Calculated properties

With PBEsol, we obtain for CoNiCu2 (space group P3m1, no. 156) an enthalpy of formation of 0.05 eV/atom.
Calculations on Ag at the Pt position (AgPt) (6-fold site) in Y6Pt13Ga4 (space group Im-3m, no. 229) (1/26 substitution) with r2SCAN yield an energy of substitution of 2.58 eV.
With PET-OMat-S (machine-learned potential), we obtain for Rh substituting for Co in HfCo4Ag (space group F-43m) (1 in 16) an energy of substitution of -0.24 eV.
With PET-OMat-S (machine-learned potential), we obtain for a (001)-oriented surface of Fe6AlSi5 (space group Immm, no. 71) (17.5 Å thick layer) a surface energy γ of 1.89 J m-2.
With r2SCAN, we obtain for NiCu4Al2 (space group R3m, no. 160) a cell length a of 2.645 Å, a length of lattice vector c of 42.45 Å, a mass density of 7.108 g/cm³, a mean NN distance of 2.510 Å and a minimum atomic pair distance r_min of 2.433 Å.
Calculations on a neutral B interstitial defect (B_i) in HfPt9Zn2 (space group P4/mmm, no. 123) (24-atom host supercell) with PBEsol yield an average DOS within approximately ±0.4 eV of the Fermi level of 0.515 states/eV per atom.
Calculations on a neutral Sn self-interstitial (Sn_i) in AuCu6Sn5 (space group P-6m2, no. 187) (36-atom host supercell) with PBEsol yield an average DOS within approximately ±0.4 eV of the Fermi level of 0.337 states/eV per atom.
With MACE-MPA-0 (machine-learned potential), we obtain for a (110)-oriented surface of ordered Ta0.375Nb0.625 (space group P4/mmm, no. 123) (9.3 Å thick layer) a surface energy γ of 2.08 J m-2.
With r2SCAN, we obtain for a neutral Se self-interstitial (Se_i) in MgScSe2 (space group P-3m1, no. 164) (supercell size: 36 atoms, reference: pure elements) a formation energy of 1.41 eV.
Calculations on the (010) surface of Hf2N (space group Pnnm) (8.2 Å film) with optB88-vdW yield a work function φ of 3.58 eV.
Calculations on Fe substituting for P (site 1 of 2) in CdP2 (space group Pna21) (1 in 16) with PBEsol yield a net spin magnetization integrated over the cell of 3 μ_B and a largest local magnetic moment (spin contribution) of 2.437 μ_B.
With PBEsol, we obtain for the (10-10) surface of Ga2AlSb3 (space group P63mc) (11.2 Å film) a surface energy γ of 0.50 J m-2.